Simulation summary

| crystal | symmetry | case | theory | remark | isotropic ¹⁷O HFCC [MHz] | axial component of the ¹⁷O hyperfine tensor, (A∥ − A_iso)/2 [MHz] | e²qQ/h for ¹⁷O [MHz] | local spin population from Voronoi analysis [electrons] |
|---|---|---|---|---|---|---|---|---|
| α-Al2O3 | - | Mo_{Al} center, charge +2, spin 1/2, about C1 symmetry, nucleus: O with 3 Al at 1.89 to 2.06 Å and 1 Mo at 1.90 Å, 1.9 Å from the atom with the most spin | PBEsol on HSE06 geometries | - | 0.25 | -10.6 | -1.86 | 0.067 |
| monoclinic ZrO2 | P21/c | Ga on Zr's site, charge +2, spin 3/2, about C1 symmetry, nucleus: O with 3 Zr at 2.06 to 2.14 Å, 4.72 Å from the atom with the most spin | PBEsol on HSE06 geometries | a lower, rearranged state exists | -2.11 | -4.58 | -0.93 | 0.092 |
| ferroelectric orthorhombic HfO2 | - | C_{O}-C_{O} pair, charge +1, spin 1/2, on the O site with 4 Hf at a mean 2.18 Å and the O site with 4 Hf at a mean 2.18 Å, about C1 symmetry, nucleus: O with 3 Hf at 2.05 to 2.12 Å, 2.7 Å from the atom with the most spin | DD-PBE0 on HSE06 geometries | the electron may be partly the host's own | -8.47 | -4.05 | 1.39 | 0.029 |
| B1 MgO | - | Li_{Mg} center, charge 0, spin 1/2, about C4v symmetry, nucleus: O with 5 Mg at 2.06 to 2.09 Å and 1 Li at 2.15 Å, 3.0 Å from the atom with the most spin, mean of 4 alike | PBEsol on HSE06 geometries | HSE06, which gave the structure, may spread the hole too far | -1.43 | -6.97 | -0.88 | 0.045 |
| α-quartz SiO2 | P3221, no. 154 | K_{i}-Mg_{Si} pair, charge 0, spin 1/2, about C1 symmetry, nucleus: O with 2 Si at 1.64 to 1.66 Å and 1 K at 2.77 Å, 5.01 Å from the atom with the most spin | DD-PBE0 on HSE06 geometries | HSE06, which gave the structure, may spread the hole too far | -5.71 | -1.30 | -5.72 | 0.006 |
| HfZrO4 | Pc, no. 7 | H_{i}-Ti_{Hf} pair, polar orthorhombic phase, Hf and Zr in alternate (001) planes, charge 0, spin 1/2, about C1 symmetry, nucleus: O with 1 Ti at 2.08 Å, 2 Zr at 2.12 to 2.23 Å and 1 Hf at 2.22 Å, 2.08 Å from the atom with the most spin | DD-PBE0 on HSE06 geometries | - | 2.44 | -1.62 | -1.38 | 0.007 |